Simulation summary

When a neutral Sn vacancy in BeZnSn2As4 (I-42m) (32-atom cell, from the pure elements) is calculated with PET-OMAD-S+D3(BJ) (machine-learned potential), the defect formation energy is 3.64 eV.